DFT results

With DFT-r2SCAN, we obtain for TiPdPt6 (P4/mmm) a resistivity times mean free path along worst axis of 8.50 ×10⁻¹⁶ Ω m². With DFT-r2SCAN, we obtain for K3LiP2O7 (C2221) an elastic constant (C11) of 74.1 GPa, an elastic constant (C12) of 33.1 GPa, an elastic constant (C13) of 26.0 GPa, an elastic constant (C22) of 76.7 GPa, an elastic constant (C23) of 19.7 GPa and an elastic constant (C33) of 86.1 GPa. With DFT-r2SCAN, we obtain for Sc2Cr4Ge5 (Ibam) a magnetic moment of 0.00 μB per atom. With DFT-r2SCAN, we obtain for V7Ir (I4/mmm) a reflectance (450 nm) of 53 %, a reflectance (550 nm) of 60 %, a reflectance (633 nm) of 62 % and a reflectance (650 nm) of 62 %.